Compound & Space group & Case & Method & Remark & Result \\
\hline
Sb6Al2N7P & Cm & - & r2SCAN & doubtful: it includes the strain energy of another functional's geometry & formation energy from the elements 0.2 eV atom⁻¹ \\
Cu3Co & Cmmm & ε = +3% along [100], all other strain components zero & BLYP & - & net spin moment 0.3 μB/atom \\
Co6NbGe4Si2 & P-6m2 & - & vdW-DF-cx & - & density of states within about 0.4 eV of the Fermi energy 0.768 states/eV per atom \\
ZnTi3 & Pmm2 & (001)-plane biaxial strain: -1.5% & PBEsol & - & longest Zn bond length in the first coordination shell 2.889 Å; lattice strain perpendicular to the (001) planes 1.399 % \\
HfSiO4 & Cmmm & -1.5% uniaxial strain along [001] & HSE06@PBE & - & theoretical minimum vertical band gap 3.649 eV \\
Al2Cu5Ni & R-3m & - & PBEsol & - & lattice constant a 4.056 Å; c-axis lattice parameter 19.92 Å; crystal density 7.552 g/cm3; average nearest-neighbor distance ⟨dNN⟩ 2.468 Å; smallest first-neighbour distance of nickel 2.488 Å; longest Ni bond length in the first coordination shell 2.500 Å \\
PdFe7 & Cmmm & under uniaxial strain of +1% in the [100] direction & PBE & - & cell volume per atom 12 Å³/atom \\
Mn6O & P-31m & - & r2SCAN & - & cell volume per atom 10 Å³/atom \\
GeSi3 & P2/m & (001)-plane biaxial strain: +1.6% & GFN1-xTB (tight binding) & - & lowest optical phonon frequency at Γ (imaginary shown as negative) 70.47 cm^-1 \\
In2P3 & C2/m & lattice fixed to that of Au2P3 & PBEsol & - & density of states within about 0.2 eV of the Fermi energy 0.387 states/eV per atom \\
O3-NaVS2 & R-3m & - & r2SCAN & doubtful: it includes the strain energy of another functional's geometry & formation energy from the elements -1.3 eV atom⁻¹ \\
SnZrO4 & P-4m2 & - & r2SCAN & doubtful: it includes the strain energy of another functional's geometry & formation energy from the elements -2.8 eV atom⁻¹ \\
HfMgH3 & Cmcm & - & SCAN & - & theoretical band gap Eg 0.0 eV \\
antimony(III) telluride (Sb2Te3) & Pnma & under uniaxial strain of +2.4% in the [001] direction & TPSS & - & theoretical minimum vertical band gap 0.505 eV \\
Zn2Pb2SeTe3 & Pmmm & - & PBEsol & - & formation energy from the elements -0.2 eV atom⁻¹ \\
VCoSe4 & Cmmm & - & AM05 & - & density of states within about 0.2 eV of the Fermi energy 0.837 states/eV per atom \\